Calculated properties

formula & space group & case & functional & remark & result \\
\hline
cubic perovskite BaNbO$_{3}$ & Pm-3m & Nb-site Zr, x_Zr = 14.3% & PBEsol+DMFT & - & largest lasting magnetic moment of any d shell in the paramagnetic regime 0.198 μB; largest instantaneous d-electron local moment 1.485 μB \\
tetragonal MgCoNi$_{2}$N & P4/mmm & - & PBEsol+DMFT & - & largest lasting magnetic moment of any d shell in the paramagnetic regime 0.841 μB; largest instantaneous d-electron local moment 1.528 μB \\
tetragonal YV$_{2}$Pd$_{9}$ & P4/mmm & neutral vacant Pd site (site 1 of 4), supercell of 24 atoms & PBEsol+DMFT & - & largest lasting magnetic moment of any d shell in the paramagnetic regime 1.621 μB; largest instantaneous d-electron local moment 2.395 μB \\
TiCo2Al2 & I4/mmm & neutral Al vacancy, 25-atom cell & PBEsol+DMFT & - & largest lasting magnetic moment of any d shell in the paramagnetic regime 0.701 μB; largest instantaneous d-electron local moment 1.687 μB \\
tetragonal Mg$_{6}$CrNiO$_{8}$ & P4/mmm & neutral vacant Mg site (site 1 of 3), supercell of 32 atoms & PBEsol+DMFT & - & largest lasting magnetic moment of any d shell in the paramagnetic regime 2.955 μB; largest instantaneous d-electron local moment 3.078 μB \\
Hf6Fe2CoN6 & Fmmm & - & PBEsol+DMFT & - & largest lasting magnetic moment of any d shell in the paramagnetic regime 0.424 μB; largest instantaneous d-electron local moment 1.592 μB; mass enhancement factor 1.715 \\
SrLaNi10 & Pmmm & - & PBEsol+DMFT & - & largest lasting magnetic moment of any d shell in the paramagnetic regime 0.274 μB; largest instantaneous d-electron local moment 1.027 μB \\
cubic Fe$_{3}$Sn & Fm-3m & - & PBEsol+DMFT & - & largest lasting magnetic moment of any d shell in the paramagnetic regime 2.423 μB; largest instantaneous d-electron local moment 2.656 μB \\
tetragonal SrRhSn & P4/nmm & - & PBEsol+DMFT & - & largest lasting magnetic moment of any d shell in the paramagnetic regime 0.099 μB; largest instantaneous d-electron local moment 1.125 μB; mass enhancement factor 1.083 \\
trigonal VBr$_{2}$ & P-3m1 & neutral He interstitial, supercell of 27 atoms & PBEsol+DMFT & not the ground state & largest lasting magnetic moment of any d shell in the paramagnetic regime 2.991 μB; largest instantaneous d-electron local moment 3.076 μB \\
Rh3Co13 & P-6m2 & - & PBEsol+DMFT & - & largest lasting magnetic moment of any d shell in the paramagnetic regime 0.799 μB; largest instantaneous d-electron local moment 1.649 μB \\
rhombohedral GeTiSe$_{3}$ & R-3 & 2D slab, layer number N = 1 & PBEsol+DMFT & - & largest lasting magnetic moment of any d shell in the paramagnetic regime 0.451 μB; largest instantaneous d-electron local moment 1.548 μB; mass enhancement factor 1.503 \\
trigonal Hf$_{3}$Ta$_{2}$NbC$_{6}$ & P-3m1 & - & PBEsol+DMFT & - & largest lasting magnetic moment of any d shell in the paramagnetic regime 0.026 μB; largest instantaneous d-electron local moment 1.648 μB \\
tetragonal TiMnO$_{4}$ & I-4m2 & Mn-site Fe, on 1 of 5 sublattice sites & PBEsol+DMFT & - & largest lasting magnetic moment of any d shell in the paramagnetic regime 3.714 μB; largest instantaneous d-electron local moment 3.849 μB \\
Ti$_{5}$Al$_{2}$C$_{3}$ MAX phase & - & - & PBEsol+DMFT & - & largest lasting magnetic moment of any d shell in the paramagnetic regime 0.064 μB; largest instantaneous d-electron local moment 1.556 μB \\
Cu2Sb-type MnAlGe & - & Al-site Co, x_Co = 25% & PBEsol+DMFT & - & largest lasting magnetic moment of any d shell in the paramagnetic regime 2.118 μB; largest instantaneous d-electron local moment 2.711 μB \\
orthorhombic Cu$_{2}$MnSiS$_{4}$ & Pmn2$_{1}$ & neutral vacant Mn site, supercell of 32 atoms & PBEsol+DMFT & - & largest lasting magnetic moment of any d shell in the paramagnetic regime 4.750 μB; largest instantaneous d-electron local moment 4.778 μB \\
tetragonal CoB & I4$_{1}$/amd & - & PBEsol+DMFT & - & largest lasting magnetic moment of any d shell in the paramagnetic regime 0.173 μB; largest instantaneous d-electron local moment 1.413 μB \\
hexagonal SnCo$_{3}$Ge$_{2}$ & P6/mmm & - & PBEsol+DMFT & - & largest lasting magnetic moment of any d shell in the paramagnetic regime 0.072 μB; largest instantaneous d-electron local moment 1.364 μB \\
MnBi2GeS6 & R3 & neutral Bi vacancy (site 1 of 2), 30-atom cell & PBEsol+DMFT & not the ground state; doubtful: the cells may differ in a second way, such as a distortion that only some of them made, so their differences needn't come from the stated change & largest lasting magnetic moment of any d shell in the paramagnetic regime 4.555 μB; largest instantaneous d-electron local moment 4.608 μB \\
tetragonal YMnVSi$_{2}$ & I-4m2 & neutral antisite Si on the Mn sublattice, supercell of 25 atoms & PBEsol+DMFT & - & largest lasting magnetic moment of any d shell in the paramagnetic regime 1.957 μB; largest instantaneous d-electron local moment 2.668 μB \\
tetragonal Ru$_{3}$FeGa$_{2}$ & P4/mmm & Ga-site Ge, on 1 of 8 sublattice sites & PBEsol+DMFT & - & largest lasting magnetic moment of any d shell in the paramagnetic regime 2.520 μB; largest instantaneous d-electron local moment 2.773 μB \\
(100)-oriented tetragonal CoPd$_{3}$ surface & I4/mmm & 5.7 Å thick & PBEsol+DMFT & - & largest lasting magnetic moment of any d shell in the paramagnetic regime 1.937 μB; largest instantaneous d-electron local moment 2.020 μB \\
orthorhombic CuGeO$_{3}$ & - & - & PBEsol+DMFT & not the ground state & largest lasting magnetic moment of any d shell in the paramagnetic regime 0.863 μB; largest instantaneous d-electron local moment 0.941 μB \\